Calculated properties

- WMo2Ge6 (No. 71): HSE06 theoretical energy band gap 0.00 eV
- Ta10W(001) (No. 12), film 18.5 angstroms in thickness: r2SCAN+D3(BJ)-ATM E_vac − EF 3.91 eV
- RhIrPt2 (No. 22): LDA average DOS within approximately ±0.4 eV of the Fermi level 1.400 states/eV per atom
- Ti6MoW3Rh2 (I4mm): r²SCAN E_f -0.30 eV/atom
- AsSe2 (No. 12), two-dimensional structure, 1-layer slab: optB88-vdW harmonic average of the effective mass of holes over crystal directions 0.250 m0
- MgZr3Pt2PdAl2(010) (No. 38), film 6.2 angstroms in thickness: r2SCAN+SOC E_vac − EF 3.68 eV
- Ti3Fe2Ga(110) (No. 123), film 6.2 angstroms in thickness: optB88-vdW E_vac − EF 4.11 eV
- InScN2(010) (No. 26), film 12.2 angstroms in thickness: r²SCAN surface energy γ 1.44 J/m2
- L12 Pd3Sn (Pm-3m), Mg substituting for Sn, 1 in 8: r²SCAN lattice parameter a 3.994 Å, ⟨d⟩ from the doped site to its 12 NNs 2.816 Å, volumetric strain based on volume per atom -0.627 %
- Zr2Ir2CoNiAl2 (No. 115): GAM magnetic moment per atom 0.17 Bohr magnetons per atom
- germanium monotelluride (No. 156), two-dimensional structure, 3-layer: r²SCAN (remark: doubtful) VBM depth below vacuum 4.83 eV
- Sr2LaNbN4 (No. 31), neutral La self-interstitial, cell size N_atoms = 32: r²SCAN maximum change in position of a host atom 0.587 Å
- Sr2IrGa2(010) (No. 12), film 4.3 angstroms in thickness: HISS (remark: doubtful: it includes the strain energy of another functional's geometry) surface energy γ 0.59 J/m2
- In2PSb (Pm), neutral P vacancy (site 1 of 3), 24-atom cell: PBEsol (remark: doubtful) net spin magnetisation per cell 0.251 μ_B, highest spin magnetic moment among all atomic sites 0.019 μ_B
- LaYPo2 (No. 123): PBEsol average DOS within approximately ±0.4 eV of the Fermi level 0.719 states/eV per atom, highest Gamma-point phonon wavenumber of the calculated cell 147.8 cm-1
- IrCoAl2, (110)-oriented slab, ca. 10 Å thick, outermost aluminum exchanged for silicon: HSE06 E_vac − EF 5.23 eV
- ZrTiS2Se2, two-dimensional structure: PBEsol (remark: doubtful: the cell and its end members may not have kept one structure) enthalpy of mixing from the two-dimensional end members TiSSe and ZrSSe of the same structure type 23.20 meV/atom
- Nb3Ag2 (Fmmm): PBEsol average DOS within approximately ±0.4 eV of the Fermi level 0.647 states/eV per atom, shear modulus (VRH average) 63.75 GPa, isotropic Young's modulus in the Voigt–Reuss–Hill (VRH) scheme 169.2 GPa, Poisson's ratio from the Hill-averaged bulk and shear moduli 0.327, polycrystalline P-wave velocity 5.098 km/s, transverse acoustic velocity vT in polycrystalline form 2.585 km/s
- Au4Al (No. 87): r²SCAN average DOS within approximately ±0.4 eV of the Fermi level 0.264 states/eV per atom
- YInS2 (R3m): r²SCAN average volume per atom 26.0 A^3/atom
- rhombohedral arsenic(III) telluride, substitutional Cr on the Te site (3-fold site), on 1 of 21 sublattice sites: rVV10 substitution energy 1.30 eV
- CdHg2SeTe2(100) (No. 36), film 13.5 angstroms in thickness: HSE06 electron affinity 4.30 eV
- Ba4AgGe (No. 15): r²SCAN separation of the closest pair of atoms 3.359 Å
- In3Ga2Al3P8 (No. 6), neutral P self-interstitial, 32-atom supercell, referenced to the pure elements: r2SCAN+D3(BJ)-ATM defect formation enthalpy ΔHf 3.13 eV
- Mg2Cd2Te3S (Cm): PBEsol average volume per atom 30.9 A^3/atom
- MgAg2Zn6 (No. 12): LDA average DOS within approximately ±0.4 eV of the Fermi level 0.275 states/eV per atom
- Ti2VSi2(100) (No. 127), film 6.4 angstroms in thickness: PBEsol theoretical energy band gap 0.00 eV
- HfTi3C2N2 (No. 99), substitutional Mn on the Ti site (site 1 of 3), on 1 of 12 sublattice sites: TASK average DOS within approximately ±0.4 eV of the Fermi level 0.243 states/eV per atom, spin polarisation near the Fermi level -1.38 %, net spin magnetisation per cell 4.16 μ_B, highest spin magnetic moment among all atomic sites 4.279 μ_B
- Ni2PtF8 (No. 12): PBEsol (remark: not the ground state) average volume per atom 11.6 A^3/atom
- CdHgZn2S4 (No. 82), neutral Hg-on-Cd antisite defect, 32-atom supercell, referenced to the pure elements: PBEsol defect formation enthalpy ΔHf 0.90 eV
- SrZn2F6 (P-31m), neutral Zn vacancy, 27-atom cell: r²SCAN average outward breathing displacement of the defect's nearest neighbours 0.242 Å, maximum change in position of a host atom 0.269 Å
- Sc2PBi (No. 166), substitutional Zr on the Sc site, on 1 of 14 sublattice sites: r²SCAN average DOS within approximately ±0.4 eV of the Fermi level 0.363 states/eV per atom